Calculated properties

amorphous oxide of In and Ga in the atomic ratio 1:5, Ga atom (bonded to 5 O; to 4 O without the defect; 3.34 Å from the defect) at an O vacancy (charge +2; the missing O was bonded to 3 Ga; nearest metals Ga at 1.8 Å, Ga at 2.0 Å, Ga at 2.3 Å, Ga at 2.5 Å and Ga at 3.2 Å) by r²SCAN (remark: such values missed their lab check; a learned potential made the glass; includes a lasting rearrangement of the glass) => quadrupole coupling C_Q of ⁷¹Ga 25.3 MHz, field-gradient asymmetry η 0.67
amorphous oxide of In and Zn in the atomic ratio 2:1, In atom (bonded to 6 O at 2.09 to 2.30 Å), quenched, defect-free, sample ID 6 by LAK on r²SCAN geometries (remark: such values missed their lab check, which had only other elements; a learned potential made the glass) => quadrupole coupling C_Q of ¹¹⁵In -132 MHz
Ge(100)-(2×1), with one H on each dimer atom, etch step (*Ge)2(*GeH)GeH + H2O(g) → (*Ge)2GeH(OH) + *GeH2 (H2O breaking the Ge-Ge dimer bond), 1.28 nm² cell by HSE06-D3(BJ)//r²SCAN+rVV10 with a ωB97M-V cluster correction (remark: r2SCAN+rVV10 missed its lab check on barriers) => activation barrier (from the adsorbed state) 1.49 eV, overall barrier (largest rise from any state to a later one) 1.49 eV
hydroxylated α-Al2O3(1-102), with 4.1 terminal OH and 4.1 bridging OH per nm², after adsorbing 0.8 HCl per nm², lateral cell area of 1.22 nm² by r²SCAN+rVV10 (remark: from a provisional projection; the starting surface has a lower form) => mean ICOHP of the intact back bonds to O before the modification (surface Al bonded to 1 Cl of the added atoms) -4.15 eV, mean ICOHP of the intact back bonds to O after the modification (surface Al bonded to 1 Cl of the added atoms) -4.42 eV
the reaction BF2* → BF* + F* on Rh(100) by rev-vdW-DF2 (remark: not checked against measurements) => reaction energy (each species adsorbed separately) 0.13 eV
amorphous oxide of In and Zn in the atomic ratio 5:1, Zn atom (bonded to 4 O; 2.57 Å from the defect) at interstitial H (charge -1; as a hydroxyl; nearest metals Zn at 2.6 Å, In at 2.6 Å, In at 2.7 Å, In at 2.8 Å and In at 2.8 Å) by HSE06 on r²SCAN geometries (remark: such values missed their lab check; a learned potential made the glass; it may ionize in a larger cell; metals trap two of the electrons, and in HSE06 such forms are almost never as stable as charge +1; includes a lasting rearrangement of the glass; the sign means little, as η is near 1) => quadrupole coupling C_Q of ⁶⁷Zn -25.6 MHz
In-Ga-Zn oxide (amorphous, 3:1:1 metal atomic ratio), O atom (bonded to 2 Ga and 1 Zn; 3.89 Å from the defect) at interstitial H (charge -1; as a hydroxyl; nearest metals Zn at 2.5 Å, Ga at 2.7 Å, In at 2.7 Å, Zn at 2.7 Å and In at 2.9 Å) by r²SCAN (remark: not checked against measurements; a learned potential made the glass; it may ionize in a larger cell; metals trap two of the electrons, and in HSE06 such forms are almost never as stable as charge +1; without the cell's charged background, about 0.2 eV higher per unit of positive charge; with the core hole its sign may differ) => initial-state O 1s binding-energy shift (relative to its element's mean in the defect-free film) 0.35 eV, initial-state O 1s binding-energy shift (relative to the same atom without the defect) 0.06 eV
grain boundary diffusion of Cu along the Σ5 (310)[001] symmetric tilt grain boundary in fcc Ir by r²SCAN (remark: this method missed its lab check) => migration barrier of the pair of substitutional Cu and a vacancy on Ir sites (along [001]) 1.52 eV, migration barrier of the pair of substitutional Cu and a vacancy on Ir sites (along [1-30]) 1.52 eV, migration barrier of the Cu interstitial or interstitialcy (along [001]) 1.81 eV, migration barrier of the Cu interstitial or interstitialcy (along [1-30]) 1.75 eV
O3/α-quartz SiO2(10-10) with 7.6 vicinal Si–OH groups per nm², not dissociated, surface concentration 0.76E14 cm-2 by rev-vdW-DF2//r²SCAN+rVV10 (remark: the same calculation in r2SCAN+rVV10 missed its lab check) => adsorption energy (negative if bound) -0.21 eV
gas-phase oxidative addition of CH4 to Mo(CH2CHCHCH2)2 to form MoH(CH2CHCHCH2)2(CH3) by ωB97M-V//ωB97X-D3(BJ) => Eckart tunneling factor at the highest transition state (100 °C, singlet path) 1.5, Eckart tunneling factor at the highest transition state (200 °C, singlet path) 1.3, Eckart tunneling factor at the highest transition state (300 °C, singlet path) 1.2, Eckart tunneling factor at the highest transition state (400 °C, singlet path) 1.1
encounter complex for gas-phase conversion of BHBr2 and AlH3 into BH2Br and AlH2Br by ligand exchange, spin singlet by r²SCAN-D4//ωB97X-D3(BJ) (remark: not checked against measurements) => enthalpy at 298 K relative to the separated reactants -103.8 kJ/mol
LiF (100), ligand transfer F* + PCl3 → Cl* + PFCl2, which hands Cl to a top Li atom (originally bonded to 5 F), lateral cell area of 1.18 nm² by ωB97M-V//r²SCAN+rVV10 (remark: not checked against measurements) => adsorption energy before reaction (negative if bound) -0.43 eV, reaction energy (from the separated reactants to the separated products, in the surface's lowest form found) -0.09 eV
adsorbed layer of O atoms on Al-terminated NiAl(100), simulation cell of 1.0 nm² in the surface plane by rev-vdW-DF2 (remark: the surface itself rearranges; lies above a mixture of thinner and denser layers in rev-vdW-DF2; may be far too high, as forms that rebuild the surface were set aside) => work function (9.0 per nm²) 4.71 eV, mean Bader charge per adsorbate (9.0 per nm²) -1.71 e, work function (10.0 per nm²) 4.95 eV, mean Bader charge per adsorbate (10.0 per nm²) -1.69 e
amorphous oxide of Ga and Zn in the atomic ratio 1:2, Zn atom (bonded to 4 O; 3.78 Å from the defect) at an O vacancy holding one H (charge +1; as H on metal; the missing O was bonded to 3 Ga; nearest metals Ga at 1.8 Å, Ga at 1.9 Å, Ga at 2.5 Å, Zn at 3.4 Å and Zn at 3.6 Å) by HSE06 on r²SCAN geometries (remark: such values missed their lab check; a learned potential made the glass; includes a lasting rearrangement of the glass) => quadrupole coupling C_Q of ⁶⁷Zn -20.5 MHz
otherwise clean GaN(10-10), with one Sc atom in the nearest like top site that isn't bonded to the site, reaction H* + H* → H2(g) (recombinative desorption) at two bonded surface atoms (Ga-H and N-H), 1.32 nm² cell by transition-state theory on r²SCAN+rVV10 (remark: this method missed its lab check on barriers) => log10 of the rate constant of crossing the barrier in s⁻¹ (700 °C) 1.4, log10 of the rate constant of crossing the barrier in s⁻¹ (900 °C) 3.5, log10 of the rate constant of crossing the barrier in s⁻¹ (1100 °C) 4.9
ordered Hf0.5Zr0.5O2 (Pc), F replacing O neighboring Ga replacing Hf, polar orthorhombic phase, Hf and Zr in alternate (001) planes, charge +1, spin 1/2, on the O site with 2 Hf and 1 Zr at a mean 2.11 Å, about C1 symmetry, nucleus: O with 1 Hf at 2.05 Å and 2 Zr at 2.05 to 2.17 Å, 2.76 Å from the atom with the most spin by HSE (remark: a lower, rearranged state exists) => principal ¹⁷O hyperfine value (smallest in size) -1.99 MHz, principal ¹⁷O hyperfine value (middle in size) -2.10 MHz, principal ¹⁷O hyperfine value (largest in size) -19.0 MHz, core-polarization part of the isotropic ¹⁷O hyperfine coupling 4.48 MHz